Formula, Theory, Remark, Internal Al-I bond length of the adsorbate [angstrom]
AlCpI adsorbed on Al/Rh-terminated RhAl(110), rev-vdW-DF2, "some starts fell apart, so it may be short-lived", 2.53